Cl on the Se site in InSbSe [#8] (site 2a at 0.89 0 0.22) was studied in r²SCAN+rVV10 with HSE06 band edges, where its full width at half maximum of the emission band at room temperature for hole capture at charge -1 equals 0.39 eV.